crystal, system, functional, remark, result
dissociation of adsorbed SiI into adsorbed I and adsorbed Si on the Si-terminated NbSi₂(101̄2) surface, -, optB88-vdW//rev-vdW-DF2, the same calculation in rev-vdW-DF2 missed its lab check; a pose with a barely broken bond is lower; the saddle is mainly another motion than the bond's breaking, activation energy (Ea) relative to the adsorbed reactant state 0.44 eV
the gas-phase dissociation guan → (CH3)2CHNCNCH(CH3)2 + NMe2, "parent molecule: the neutral radical of the N,N'-diisopropyl-2-dimethylamidoguanidinato ligand", PBE0-D3(BJ)//ωB97X-D3(BJ), not checked against measurements, bond dissociation energy (BDE) at 0 K 0.79 eV
gas-phase reaction AlBr3(NMe3) → AlBr3 + NMe3, -, ωB97M-V//PBE0-D3(BJ), this method missed its lab check, bond-breaking enthalpy at 298 K 178.8 kJ mol⁻¹; G(products) − G(reactants) at 298 K and 1 bar 126 kJ mol⁻¹; G(products) − G(reactants) at 500 K and 1 bar 89 kJ mol⁻¹; G(products) − G(reactants) at 700 K and 1 bar 53 kJ mol⁻¹
rhombohedral Bi₂Te₃, "boron replacing tellurium (BTe), Wyckoff site 6c, coordinated by 3 Bi and 2 Te at an average distance of 3.36 Å, chemical potentials set to those of the pure elements", r²SCAN+rVV10 with HSE06 band edges, not checked against measurements, defect formation energy with EF halfway between the VBM and CBM 3.96 eV; favored charge state for the Fermi level at the gap center -1 e
antipolar orthorhombic (Pbca) HfO2 with Sc on 12.5% of the cation sites and F on 6.25% of the anion sites, "stress-free, one quasi-random Hf28Sc4O60F4 cell", GGA-PBEsol, not checked against measurements, smallest of the three pseudocubic lattice parameters 4.991 angstrom; intermediate pseudo-cubic cell parameter 5.058 angstrom; long-axis lattice parameter of the pseudocubic cell 5.212 angstrom
CH₂CCH₂ surface species on a NiSi₂(111) slab with silicon termination, -, RPBE//rev-vdW-DF2, the same calculation in rev-vdW-DF2 missed its lab check on binding energies, harmonic Gibbs free energy of adsorption at 10 Pa and 200 °C 0.23 eV; harmonic Gibbs free energy of adsorption at 10 Pa and 300 °C 0.51 eV; harmonic Gibbs free energy of adsorption at 10 Pa and 400 °C 0.79 eV
bare Cu(111) versus amorphous SiO2 with 4.1 OH per nm², "initial uptake of HfI4 after the inhibitor pyridine (100 Pa; a full layer wherever it stays), precursor at 10 Pa", transition-state theory on optB88-vdW//r²SCAN+rVV10 (no better than guessing on published processes), "r2SCAN+rVV10 missed its lab check on sticking probabilities; first steps on ideal surfaces, not a film's selectivity; one patch of a glass that a learned potential made; the reference surface relaxed to a lower form; the slab has a lower form; this approach missed its lab check on selectivity; uptake on Cu(111) is rough", log10 uptake rate on Cu(111) minus log10 uptake rate on SiO₂ at 150 °C 0.0; log10 uptake rate on Cu(111) minus log10 uptake rate on SiO₂ at 250 °C 0.0; log10 uptake rate on Cu(111) minus log10 uptake rate on SiO₂ at 350 °C -0.8
bare (0001)-oriented β-Si₃N₄ surface, "surface Si atom (bonded to 3 N, and to Cl of the adsorbate; 0.1 Å below the adsorbate-free surface's top heavy atom; one of 3 alike) beside the adsorbed product of the step HfCl3* → HfCl2* + Cl* (earlier: HfCl4 dissociates at its bond to Cl), adsorbate coverage of 0.67 per nm²", HSE06 ΔSCF on r²SCAN+rVV10 geometries, "its lab check passed, but had no case like this; the surface is metastable, as it has a lower form; the product may have lower forms", Si 2p3/2 core-electron binding energy (CEBE) from the adsorbate-free substrate's vacuum level on a scale anchored to one measured line 107.44 eV; ΔEB(Si 2p3/2) relative to the substrate line 0.62 eV